First-principles data

B2 AuMg
functional: HSE12
density of states within about 0.4 eV of the Fermi level: 0.220 states/eV per atom
highest zone-centre vibration of the computed cell: 252.9 cm⁻¹